Computed values

Task: estimate the DFT-PBE result for hexagonal TiMo4B15 in P-6m2, hexagonal.
Answer: E_form -0.40 eV atom⁻¹

Q: What does r2SCAN+rVV10 give for tetragonal AlSi2As in I-42d, tetragonal?
A: The net spin moment is 0.00 μB/atom.

Task: estimate the r2SCANh result for vacancy-ordered double perovskite Cs2TeI6.
Answer: E_form -0.96 eV atom⁻¹

Q: What does DFT-r2SCAN give for tetragonal RbYbLuF6 in I4mm, tetragonal?
A: The D_calc is 6.50 g cm⁻³, the decomposition energy (negative if stable) is 73 meV atom⁻¹ and the cohesive energy E_c is 5.25 eV atom⁻¹.

Task: estimate the DFT-r2SCAN result for cubic LiMgCo4 in F-43m, cubic.
Answer: V/N 12.9 Å³ per atom

Task: estimate the DFT-r2SCAN result for orthorhombic GdBiThO2 in Cmcm, orthorhombic.
Answer: D_calc 10.14 g cm⁻³, decomposition energy (negative if stable) 28 meV atom⁻¹ and cohesive energy E_c 6.51 eV atom⁻¹

Q: What does DFT-PBE give for rhombohedral Rb3W2Cl9 in R3m, rhombohedral?
A: The V/N is 29.1 Å³ per atom.

Task: estimate the DFT-PBE result for hexagonal Zr2NiAs2 in P63/mmc, hexagonal.
Answer: D_calc 7.34 g cm⁻³, decomposition energy (negative if stable) -23 meV atom⁻¹, cohesive energy E_c 5.65 eV atom⁻¹ and density of states at the Fermi energy 0.16 per eV per atom

Task: estimate the DFT-PBE result for cubic LiPtIn2 in Fm-3m, cubic.
Answer: V/N 18.1 Å³ per atom

Task: estimate the DFT-r2SCAN result for HfF4 in Cmcm.
Answer: E_form -4.03 eV atom⁻¹
In the lab, HfF4 (ZrF4 type, C2/c) shows a formation enthalpy of -1930 kJ/mol.

Q: What does DFT-PBE give for orthorhombic Bi2TiO5 in Cmc21, orthorhombic?
A: The calculated electronic band gap is 2.64 eV.

Q: What does DFT-r2SCAN give for rhombohedral CuAuO2 in R-3m, rhombohedral?
A: The calculated electronic band gap is 0.00 eV.

Task: estimate the DFT-PBE result for epsilon-ZrH2 in I4/mmm.
Answer: G 30 GPa and E-modulus 84 GPa

Task: estimate the r2SCAN+U result for Li2CrO3 in P-1.
Answer: largest local moment 1.56 μ_B, magnetization 0.00 T and E(lowest non-FM order) − E(FM) -23 meV per magnetic atom

Q: What does DFT-r2SCAN give for cubic Mn2WN4 in Fd-3m, cubic?
A: The V/N is 10.7 Å³ per atom.

Q: What does a fit to the RPA's screening (on r2SCAN's bands) give for orthorhombic CaB2Se4 in Cccm, orthorhombic?
A: The range-separation parameter μ is 1.26 Å⁻¹.

Q: What does r2SCAN+U give for Ho2V2O7 pyrochlore (remark: 4f moments left out)?
A: The largest local moment is 0.84 μ_B, the magnetization is 0.19 T and the E(lowest non-FM order) − E(FM) is 8 meV per magnetic atom.

Q: What does optB86b-vdW give for orthorhombic BaTe2Cl in Cmcm, orthorhombic?
A: The calculated electronic band gap is 0.00 eV.

Task: estimate the DFT-HSE06 result for monoclinic Rb2MoO2S2 in C2/c, monoclinic.
Answer: calculated electronic band gap 2.92 eV

Q: What does DFT-r2SCAN give for Ni3MnFe2O8 in R-3m?
A: The D_calc is 5.59 g cm⁻³, the decomposition energy (negative if stable) is -11 meV atom⁻¹ and the cohesive energy E_c is 5.11 eV atom⁻¹.

Task: estimate the DFT-r2SCAN result for cubic TiCd in Pm-3m, cubic (no spin).
Answer: E_form 0.07 eV atom⁻¹

Task: estimate the DFT-r2SCAN result for monoclinic LiAgF4 in C2/m, monoclinic.
Answer: D_calc 4.34 g cm⁻³ and cohesive energy E_c 3.18 eV atom⁻¹

Task: estimate the DFT-PBEsol result for tetragonal BaCu2As2 in I4/mmm, tetragonal.
Answer: D_calc 6.97 g cm⁻³ and density of states at the Fermi energy 0.46 per eV per atom

Q: What does DFT-PBEsol give for SmInSn2 in P4/mmm?
A: The ΔE(f → empty bands) in the Hubbard-I limit is 5.8 eV.

Q: What does DFT-PBE give for Cs2TeO3 in P-3m1?
A: The E_form is -1.47 eV atom⁻¹.

Q: What does DFT-PBE give for tetragonal Fe2WO6 in I41/amd, tetragonal?
A: The E_form is -0.44 eV atom⁻¹.

Q: What does DFT (LDA) give for triclinic IrSBr5 in P-1, triclinic?
A: The E_form is -0.21 eV atom⁻¹.

Task: estimate the r2SCAN+rVV10 result for orthorhombic Y4SbO4Br in Cmmm, orthorhombic.
Answer: E_form -3.22 eV atom⁻¹

Q: What does DFT-r2SCAN give for hexagonal HfPdGa in P-62c, hexagonal?
A: The G is 72.5 GPa and the E-modulus is 189 GPa.

Q: What does DFT-r2SCAN give for tetragonal ZrCo4P2 in P42/mnm, tetragonal?
A: The D_calc is 7.70 g cm⁻³, the cohesive energy E_c is 5.17 eV atom⁻¹ and the density of states at the Fermi energy is 0.53 per eV per atom.

Q: What does DFT-r2SCAN give for delafossite AgLuO2?
A: The net spin moment is 0.00 μB/atom.

Q: What does DFT-r2SCAN give for cubic Ba4Fe3SnO12 in Im-3, cubic?
A: The D_calc is 6.62 g cm⁻³, the decomposition energy (negative if stable) is 58 meV atom⁻¹, the cohesive energy E_c is 5.23 eV atom⁻¹ and the density of states at the Fermi energy is 0.06 per eV per atom.